MnPt3Ni2 (space group P2/m) | DFT (PBEsol) | crystallographic density D_x 15.95 g/cm³ | nearest-neighbor distance averaged over all atoms 2.605 angstrom | lattice parameter a 7.640 angstrom | unit-cell parameter b 2.720 angstrom | lattice parameter c 8.117 angstrom | β angle of the conventional unit cell 110.8 deg
Ga3PSb2 (space group #156) | DFT (PBEsol) | crystallographic density D_x 5.218 g/cm³ | nearest-neighbor distance averaged over all atoms 2.497 angstrom | lattice parameter a 4.169 angstrom | lattice parameter c 10.23 angstrom | average Ga-site bond length (4 nearest neighbors) 2.557 angstrom
Ni | DFT (PBEsol) (remark: doubtful) | crystallographic density D_x 9.343 g/cm³; vs measured: density = 8.9 g/cm³ (fibre)
NbP2 (space group C2/m) | DFT (PBEsol) | crystallographic density D_x 5.488 g/cm³ | nearest-neighbor distance averaged over all atoms 2.450 angstrom | lattice parameter a 8.819 angstrom | unit-cell parameter b 3.240 angstrom | lattice parameter c 7.496 angstrom | β angle of the conventional unit cell 118.9 deg; vs measured: density = 5.392 g/cm³ (X-ray)
AgAu2Sn (space group #160) | DFT (PBEsol) | crystallographic density D_x 13.85 g/cm³ | nearest-neighbor distance averaged over all atoms 2.860 angstrom | lattice parameter a 4.712 angstrom | lattice parameter c 23.22 angstrom | d_avg (Au site to first-shell neighbours) 3.052 angstrom
ringwoodite (Mg2O4Si), (001) plane strained biaxially by -2% | DFT (PBEsol) | crystallographic density D_x 3.612 g/cm³ | nearest-neighbor distance averaged over all atoms 1.773 angstrom | minimum first-shell coordination distance d_min of Mg 2.028 angstrom | first-shell Mg bond distance (max.) 2.086 angstrom | strain along the (001) plane normal 1.426 %; vs measured: unstrained Mg2O4Si (ringwoodite, Fd-3m): density = 3.563 g/cm³ (anhydrous)
BaO6SnSrTi (space group #131) | DFT (PBE) (remark: doubtful: the cells may differ in a second way, such as a distortion that only some of them made, so their differences needn't come from the stated change) | crystallographic density D_x 6.011 g/cm³ | nearest-neighbor distance averaged over all atoms 2.170 angstrom | lattice parameter a 5.756 angstrom | lattice parameter c 8.128 angstrom
GeO4Zr (space group #115) | DFT (PBEsol) | crystallographic density D_x 6.015 g/cm³ | nearest-neighbor distance averaged over all atoms 1.947 angstrom | lattice parameter a 3.428 angstrom | lattice parameter c 5.352 angstrom | average Ge-site bond length (4 nearest neighbors) 1.918 angstrom
GeO2 (space group #92), P = 4 GPa | DFT (PBEsol) | crystallographic density D_x 4.606 g/cm³; vs measured: GeO2 (phase not stated) at ambient pressure: density = 4.228 g/cm³ (given as specific gravity)
N3Nb2Zr (space group #12) | r2SCAN meta-GGA | crystallographic density D_x 7.833 g/cm³ | nearest-neighbor distance averaged over all atoms 2.202 angstrom | lattice parameter a 13.82 angstrom | unit-cell parameter b 3.142 angstrom | lattice parameter c 6.326 angstrom | β angle of the conventional unit cell 99.96 deg
rock-salt SrTe (space group #225) | DFT (PBEsol) | crystallographic density D_x 4.939 g/cm³ | nearest-neighbor distance averaged over all atoms 3.307 angstrom | lattice parameter a 6.615 angstrom | average Sr-site bond length (6 nearest neighbors) 3.307 angstrom; vs measured: density = 4.83 g/cm³ (rock-salt), a = 6.66 Å (cF8)
GaInNSb (space group #160) | rev-vdW-DF2 | crystallographic density D_x 6.591 g/cm³ | nearest-neighbor distance averaged over all atoms 2.237 angstrom | lattice parameter a 3.210 angstrom | lattice parameter c 27.13 angstrom | d_avg (In site to first-shell neighbours) 2.283 angstrom
ilmenite-type O3SiZn (space group #148) | DFT (PBEsol) | crystallographic density D_x 5.189 g/cm³ | nearest-neighbor distance averaged over all atoms 1.823 angstrom | lattice parameter a 4.775 angstrom | lattice parameter c 13.76 angstrom | average Zn-site bond length (6 nearest neighbors) 2.135 angstrom; vs measured: density = 5.253 g/cm³ (ilmenite, X-ray density, powder X-ray diffraction), a = 4.746, c = 13.757 Å (ilmenite)
AuBSe2 (space group #156) | r2SCAN meta-GGA | crystallographic density D_x 7.492 g/cm³ | nearest-neighbor distance averaged over all atoms 2.269 angstrom | lattice parameter a 3.086 angstrom | lattice parameter c 9.830 angstrom | d_avg (Se site to first-shell neighbours) 2.018 angstrom
ordered Ti0.25Zr0.75O2 (space group #139) | DFT (PBE) | crystallographic density D_x 5.792 g/cm³ | nearest-neighbor distance averaged over all atoms 2.159 angstrom | lattice parameter a 5.052 angstrom | lattice parameter c 10.10 angstrom | average Ti-site bond length (8 nearest neighbors) 2.145 angstrom
MoSi5TiW2 (space group #8) | r2SCAN meta-GGA | crystallographic density D_x 8.598 g/cm³ | nearest-neighbor distance averaged over all atoms 2.599 angstrom | lattice parameter a 12.19 angstrom | unit-cell parameter b 4.568 angstrom | lattice parameter c 4.620 angstrom | β angle of the conventional unit cell 101.7 deg
Mn2O4Si (space group #121) | DFT-LDA (remark: not the ground state) | crystallographic density D_x 3.693 g/cm³ | nearest-neighbor distance averaged over all atoms 1.745 angstrom | lattice parameter a 4.911 angstrom | lattice parameter c 7.531 angstrom | average Mn-site bond length (4 nearest neighbors) 2.018 angstrom; vs measured: Mn2O4Si (tephroite, Pnma): density = 4.1 g/cm³
ordered Ta0.5Nb0.5P (space group #8) | DFT (PBE) | crystallographic density D_x 8.731 g/cm³ | nearest-neighbor distance averaged over all atoms 2.542 angstrom | lattice parameter a 8.818 angstrom | unit-cell parameter b 3.322 angstrom | lattice parameter c 8.817 angstrom | β angle of the conventional unit cell 98.48 deg
CoNi (space group #194) | r2SCAN meta-GGA | crystallographic density D_x 9.232 g/cm³ | nearest-neighbor distance averaged over all atoms 2.453 angstrom | lattice parameter a 2.453 angstrom | lattice parameter c 8.120 angstrom | average Ni-site bond length (12 nearest neighbors) 2.464 angstrom
Fe3GaO (space group Pm-3m) | DFT (PBEsol) | crystallographic density D_x 7.837 g/cm³ | nearest-neighbor distance averaged over all atoms 2.042 angstrom | lattice parameter a 3.772 angstrom | average O-site bond length (6 nearest neighbors) 1.886 angstrom
Al2NP (space group #38) | PBE+D3(BJ) | crystallographic density D_x 2.889 g/cm³ | nearest-neighbor distance averaged over all atoms 1.961 angstrom | lattice parameter a 3.785 angstrom | unit-cell parameter b 5.173 angstrom | lattice parameter c 5.810 angstrom | d_avg (Al site to first-shell neighbours) 1.900 angstrom
BiGa3GeTe7 (space group #156) | rVV10 | crystallographic density D_x 6.370 g/cm³ | nearest-neighbor distance averaged over all atoms 2.920 angstrom | lattice parameter a 4.223 angstrom | lattice parameter c 23.36 angstrom | average Ga-site bond length (6 nearest neighbors) 2.969 angstrom
B3InN4 (space group #25) | rev-vdW-DF2 | crystallographic density D_x 3.951 g/cm³ | nearest-neighbor distance averaged over all atoms 1.498 angstrom | lattice parameter a 2.658 angstrom | unit-cell parameter b 5.852 angstrom | lattice parameter c 5.492 angstrom | average In-site bond length (3 nearest neighbors) 1.977 angstrom
YScN2 (space group R-3m) | DFT-LDA | crystallographic density D_x 5.416 g/cm³ | nearest-neighbor distance averaged over all atoms 2.292 angstrom
Si (space group #139) | DFT (PBEsol) | crystallographic density D_x 3.280 g/cm³ | nearest-neighbor distance averaged over all atoms 2.611 angstrom | lattice parameter a 3.300 angstrom | lattice parameter c 2.611 angstrom | smallest separation between any silicon atom and another atom 2.611 angstrom; vs measured: Si (diamond type, Fd-3m): density = 2.33 g/cm³
InGaBi2 (space group R3m) | DFT (PBEsol) | crystallographic density D_x 7.191 g/cm³ | nearest-neighbor distance averaged over all atoms 2.784 angstrom | lattice parameter a 4.610 angstrom | lattice parameter c 22.68 angstrom | average Bi-site bond length (4 nearest neighbors) 2.829 angstrom
HfN3TaTi (space group #156) | DFT (PBE) | crystallographic density D_x 11.61 g/cm³ | nearest-neighbor distance averaged over all atoms 2.190 angstrom | lattice parameter a 3.123 angstrom | lattice parameter c 7.608 angstrom | average Ta-site bond length (6 nearest neighbors) 2.211 angstrom
I3NNa6 (space group #225) | DFT (PBEsol) | crystallographic density D_x 2.954 g/cm³ | nearest-neighbor distance averaged over all atoms 2.653 angstrom | lattice parameter a 10.62 angstrom | d_avg (Na site to first-shell neighbours) 2.279 angstrom
Pt7Rh (space group P4/mmm) | DFT (PBEsol) | crystallographic density D_x 20.30 g/cm³ | nearest-neighbor distance averaged over all atoms 2.691 angstrom | lattice parameter a 6.677 angstrom | lattice parameter c 2.694 angstrom | average Pt-site bond length (12 nearest neighbors) 2.816 angstrom
ordered Zr0.5Ti0.5N (space group #123) | DFT-LDA | crystallographic density D_x 6.597 g/cm³ | nearest-neighbor distance averaged over all atoms 2.185 angstrom | lattice parameter a 3.103 angstrom | lattice parameter c 4.369 angstrom | average Zr-site bond length (6 nearest neighbors) 2.191 angstrom
AgCsF2 (space group #123) | DFT (PBEsol) | crystallographic density D_x 5.592 g/cm³ | nearest-neighbor distance averaged over all atoms 2.711 angstrom | lattice parameter a 3.907 angstrom | lattice parameter c 5.423 angstrom | average Ag-site bond length (6 nearest neighbors) 2.746 angstrom
zinc-blende BSb | DFT (PBEsol) | crystallographic density D_x 6.173 g/cm³ | nearest-neighbor distance averaged over all atoms 2.262 angstrom | lattice parameter a 5.225 angstrom | average Sb-site bond length (4 nearest neighbors) 2.262 angstrom